DFT results

Crystal & Space group & Theory & Remark & Result \\
\hline
Ta2Ni3Ru3 & No. 47 & r2SCAN & metallic, and in good metals electrons carry most of the heat & B/G 2.08; longitudinal speed of sound 5.78 km/s; transverse elastic wave velocity vt 3.13 km/s; average acoustic velocity 3.49 km/s; ΘD 439 K; theoretical minimum κL 1.2 W m⁻¹ K⁻¹ \\
KCuPuTe3 & Cmcm & r2SCAN+rVV10 & - & energy offset ΔE to the next same-spin valence band 0.00 eV \\
TbCl2F & No. 15 & r2SCAN & - & splitting of the top two valence bands 0.04 eV \\
Rb4AgAuBi2 & No. 12 & r2SCAN+rVV10 & - & ΔEf -0.44 eV per atom \\
RaCdOSe & P63mc & r2SCAN+rVV10 & - & energy above the hull (EAH) 0.0 meV per atom; cohesion energy 3.95 eV per atom; ρ_calc 6.83 g/cm3; formation enthalpy with spin-orbit coupling -1.809 eV per atom \\
Rb3CeSc2S6 & No. 12 & r2SCAN+rVV10 & - & energy offset ΔE to the next same-spin valence band 1.97 eV; absolute VBM↑–VBM↓ separation 1.94 eV \\
K6U2Mo4O21 & P-1 & r2SCAN shifted to the HSE06 gap & - & index of refraction at 589 nm along a principal axis tilted 23° from b 1.80; n (λ = 589 nm, E at 15° to a) 1.83; principal refractive index at 589 nm (axis inclined 36° to c) 1.85 \\
MgNiGa4 & No. 63 & r2SCAN & - & bulk elastic modulus 86 GPa \\